Simulation summary

crystal; symmetry; case; method; remark; result
rutile MgF2; P42/mnm; interstitial P; r²SCAN with HSE06 band edges; "a lower state may be missing; a charge may not be stable; the host's gap may be too narrow"; "double acceptor level (−/2−) above Ev 8.08 eV; double acceptor level (−/2−) below Ec 1.38 eV"
gas-phase dissociative electron attachment e⁻ + 4-CF3C6H4NH2 → C7H6F2N (SMILES Nc1ccc([C](F)F)cc1) + F⁻; -; parent molecule: 4-(trifluoromethyl)aniline; B2GP-PLYP-D3(BJ)//ωB97X-D3(BJ); "not checked against measurements; spin-contaminated"; thermochemical reaction threshold ΔE(0 K) 1.78 eV
Σ27 (552)[1-10] symmetric tilt grain boundary in bcc Ta; -; -; r2SCAN; may depend on the cell's size; shortest tantalum-tantalum distance 2.62 angstrom
N in place of O at the 180° domain wall on (010) in polar orthorhombic (Pca21) Hf0.5Zr0.5O2; -; with the tetragonal pattern reversed and the polar layers in register, which is locally Pbca, cations ordered in planes that alternate along c, charge -1, defect at (0.25, 0.75, 0.25) of the non-polar parent's cell, 3-fold O site, one defect per 53 Å² of wall; HSE06 on r²SCAN+rVV10 geometries; "not checked against measurements; uncorrected for its images' field, which can attract the wall"; "energy of attraction between the defect and the domain wall (negative if they repel) 0.054 eV; abs(ΔE) between the two domains 0.000 eV"
amorphous SiO2 with 4.1 Si-CH3 per nm²; -; reaction RuO4 → RuO4* (with its Ru=O added across a bond of the surface's Si, which opens), 1.45 nm² cell; r²SCAN+rVV10; "one patch of a glass that a learned potential made; the slab may have a lower form"; "dTS(Ru–O) of the bond formed in the reaction 2.15 angstrom; dTS(O–Si) of the bond formed in the reaction 1.76 angstrom; dTS(O–Si) of the bond cleaved in the reaction 2.25 angstrom; lower limit of the transition-state imaginary frequency 157 cm-1"
Mo((CH3)3CN) adsorbed on Mo(321); -; -; r²SCAN+rVV10//rev-vdW-DF2; the same calculation in rev-vdW-DF2 missed its lab check; E_f (vs. Mo(s), CH4(g), NH3(g), H2(g)) 1.46 eV
the gas-phase reaction Co(Me-amd)2 → CoH(Me-amd) + CH3NC(CH3)NCH2; -; Me-amd: N,N'-dimethylacetamidinate; optB88-vdW//ωB97M-V; "the same calculation in ωB97M-V missed its lab check on main-group barriers; the saddle lies below the separated products; a ground state's spin is unsure; a bond opens before this saddle, over an unknown barrier"; single-step activation enthalpy at 298 K 131.7 kJ/mol
C1 Si1; P63mc, #186; arsenic substituting for silicon at a (0001) quadruple Shockley-type stacking fault, (4,4) in Zhdanov notation,, 4H polytype, Zhdanov numbers counted towards the Si face, charge +1; PBEsol on rescaled r²SCAN geometries (VASP); "not checked against measurements; uncertain by about 0.01 eV from the potential step across the fault"; "energy change on moving the guest from a bulk cubic site on its lower-energy side of the polar fault to the site nearest the fault plane (negative if bound) 0.130 eV; energy change on moving the guest from a bulk cubic site on its lower-energy side of the polar fault to the lowest-energy site near the fault (negative if bound) 0.089 eV"